DFT results

DFT (PBE) run on Al5P3As2 (R3m, #160) finished: m_e* = 0.33 m_0
optB88-vdW run on CuBiSCl2 (Cmcm) finished: m_e* = 0.41 m_0
DFT-LDA run on CsAlSiO4 (P1) finished: m_e* = 0.42 m_0
revPBE+D3(BJ) run on Ga4AlP5 (Imm2), -1.2% biaxial strain in the (001) plane finished: m_e* = 0.34 m_0
r2SCAN+rVV10 run on YScInN3 (Imm2, #44), sheared by +3.6% between the [001] and [100] axes finished: m_e* = 0.42 m_0
rSCAN run on Sn3GeO8 (P2), -1% uniaxial strain along [010] finished: m_e* = 0.21 m_0
DFT (PBEsol) run on SnSiO4 (P21), -0.5% biaxial strain in the (010) plane finished: m_e* = 0.53 m_0
GLLB-SC run on TiSn3O8 (Immm) finished: m_e* = 0.34 m_0
GLLB-SC run on natroxalate (NaCO2), uniaxial strain ε = +0.5% along [010] (remark: doubtful: the differences between the cells may be largely numerical noise or rounding) finished: m_e* = 4.04 m_0
GLLB-SC run on In3BP4 (P-43m, #215), under 1 GPa finished: m_e* = 0.27 m_0
DFT-LDA run on Sn3SiO8 (Immm, #71) finished: m_e* = 0.21 m_0
revPBE run on SrFI (P6_3/mmc, #194) finished: m_e* = 0.38 m_0
DFT (PBEsol) run on Li6SbBi (R-3m), +1% biaxial strain in the (0001) plane, other dimensions held finished: m_e* = 0.35 m_0
GLLB-SC run on GeSiN2O (P2_1, #4) finished: m_e* = 0.44 m_0
LAK run on YSc4InN6 (C2/m), +2.4% biaxial strain in the (001) plane (remark: doubtful) finished: m_e* = 0.44 m_0
DFT (PBE) run on MgZrN2 (Ima2) finished: m_e* = 0.48 m_0